Calculated properties

## GaInCu2Se2Te2 (C2), +3% (001) biaxial strain
B3PW91 results
computed minimum direct band gap: 0.975 eV